{"formula": "P-6m2 MoP(10-11) on P-4m2 AlInAs2(100) [zincblende (110)]", "xc": "r2SCAN+rVV10", "shortest distance across the interface [angstrom]": 2.49, "potential step due to the interface dipole [eV]": -0.443}
{"formula": "iridium (100) (Fm-3m)/barium zirconate (100) (Pm-3m) junction", "xc": "r2SCAN+rVV10", "shortest distance across the interface [angstrom]": 2.20, "potential step due to the interface dipole [eV]": 2.71}
{"formula": "titanium aluminide (110) (P4/mmm)/germanium dioxide (100) (P4_2/mnm) junction", "xc": "r2SCAN+rVV10", "shortest distance across the interface [angstrom]": 1.81, "potential step due to the interface dipole [eV]": -1.50}
{"formula": "BaAg5 (0001) (P6/mmm)/barium fluoride (111) (Fm-3m) junction", "xc": "r2SCAN+rVV10", "shortest distance across the interface [angstrom]": 2.59, "potential step due to the interface dipole [eV]": 0.421}
{"formula": "thulium (0001) (P6_3/mmc)/strontium sulfide (100) (Fm-3m) junction", "xc": "r2SCAN+rVV10", "shortest distance across the interface [angstrom]": 2.74, "potential step due to the interface dipole [eV]": 1.39}
{"formula": "TiIr3 (100) (Pm-3m)/calcium sulfide (100) (Fm-3m) junction", "xc": "r2SCAN+rVV10", "shortest distance across the interface [angstrom]": 2.58, "potential step due to the interface dipole [eV]": 2.57}
{"formula": "ScNi2 (100) (Fd-3m)/cadmium bromide (0001) (P6_3mc) [4H polytype] junction", "xc": "r2SCAN+rVV10", "shortest distance across the interface [angstrom]": 2.45, "potential step due to the interface dipole [eV]": 0.298}
{"formula": "ditungsten carbide (010) (Pbcn)/silicon (110) (Fd-3m) junction", "xc": "r2SCAN+rVV10", "shortest distance across the interface [angstrom]": 1.87, "potential step due to the interface dipole [eV]": -0.542}